Simulation summary

Task: estimate the GGA-PBE result for Y2InGaO6 [P-6m2].
Answer: lattice parameter a 3.628 Å, length of lattice vector c 11.97 Å, density ρ 5.576 g/cc and mean nearest-neighbor separation 2.084 Å

Task: estimate the r²SCAN result for Dy2IrNi [Fm-3m] (+1% uniaxial strain along [001]) (remark: doubtful: the cells may be in different spin or electronic states, so their differences needn't come from the stated change).
Answer: DOS near EF (about ±0.2 eV) 2.501 states/eV per atom, mean Fermi velocity ⟨vF⟩ 1.224 10⁵ m/s and spin polarisation near the Fermi level -82.11 %

Task: estimate the r²SCAN result for Pb3HfTi2O9 [Pmm2].
Answer: atomic volume 13.3 Å3/atom

Task: estimate the EAM (force field) result for W3Ni [Pm-3m].
Answer: softest optical mode frequency at q = 0 (negative if unstable) 108.4 cm⁻¹